{"formula": "hafnium niobium titanium oxide (HfNbTi2O8)", "sg": "#47", "xc": "DFT-PBEsol", "DOS within ~0.4 eV of EF [states/eV per atom]": 0.400}
{"formula": "AuVC2O6", "sg": "#148", "xc": "WC", "net spin moment [μB/atom]": 0.20}
{"formula": "In2Al2BAs5", "sg": "Cm", "case": "-3% biaxial strain in the (001) plane, other dimensions held", "xc": "DFT-PBE", "computed bandgap energy [eV]": 0.43}
{"formula": "strontium tin niobium oxide (Sr2SnNbO6)", "sg": "#123", "xc": "DFT (r2SCAN)", "heat of formation [eV atom⁻¹]": -2.74}
{"formula": "rock-salt LaSb", "xc": "DFT-PBEsol", "DOS within ~0.2 eV of EF [states/eV per atom]": 0.156, "average vF [10⁵ m/s]": 5.184}
{"formula": "Ta", "sg": "#139", "xc": "DFT (r2SCAN)", "DOS within ~0.4 eV of EF [states/eV per atom]": 1.082}
{"formula": "Na6ZnSb2", "sg": "C2/m", "xc": "PET-OMAD-S (machine-learned potential)", "V/N [Å^3/atom]": 27.8}
{"formula": "SiO2", "sg": "#33", "xc": "DFT-PBE", "longest O bond length in the first coordination shell [Å]": 1.626}